DFT results

Si2Sn [Fm-3m, cubic]
functional: DFT (PBE)
cell volume per atom: 23.5 A^3/atom

C2N4OY2 [C2/c, monoclinic]
functional: MACE-MPA-0 (machine-learned potential)
remark: without LO-TO splitting
top zone-centre optical mode: 2041 1/cm

CdHg3MgTe5 [Imm2, orthorhombic]
functional: DFT (PBEsol)
lowest optical-branch frequency at the BZ center (negative for an imaginary mode): 20.24 1/cm

Al2GeO7Si [Cm, monoclinic]
functional: r2SCAN+D3(BJ)-ATM
average ε_∞: 3.000
isotropically averaged refractive index n(λ → ∞): 1.732

AgCl6CsKLa [F-43m, cubic]
functional: PET-OMAD-S (machine-learned potential)
lowest optical-branch frequency at the BZ center (negative for an imaginary mode): -182.2 1/cm

V2Al [P42/mnm]
functional: PET-OMat-S (machine-learned potential)
remark: without LO-TO splitting
top zone-centre optical mode: 451 1/cm

BaCaO6Sn2 [Amm2, orthorhombic], in the BaCaTi2O6 lattice
functional: r2SCAN meta-GGA
computed band gap: 3.42 eV

Ti2CS2 [I4/mmm]
functional: PBE+D3(BJ)
cell volume per atom: 16.6 A^3/atom